{"formula": "monoclinic ZrO₂", "sg": "P2₁/c, monoclinic", "case": "complex formed by F at an interstitial site and a Cl atom occupying an O lattice site (Fᵢ–Cl_O), charge 0, on the O site with 3 Zr at 2.05 to 2.16 Å", "xc": "DFT-r2SCAN", "remark": "such values missed their lab check", "initial-state O 1s binding-energy shift from the perfect crystal (one atom 2.4 Å from the defect's centre) [eV]": 0.00, "initial-state O 1s binding-energy shift from the perfect crystal (one atom 2.7 Å from the defect's centre) [eV]": 0.16, "initial-state O 1s binding-energy shift from the perfect crystal (one atom 2.8 Å from the defect's centre) [eV]": 0.06, "initial-state O 1s binding-energy shift from the perfect crystal (one atom 3.0 Å from the defect's centre) [eV]": -0.21, "initial-state O 1s binding-energy shift from the perfect crystal (one atom 3.1 Å from the defect's centre, the lower in value of 2 sorts there) [eV]": -0.15, "initial-state O 1s binding-energy shift from the perfect crystal (one atom 3.1 Å from the defect's centre, the higher in value of 2 sorts there) [eV]": -0.09}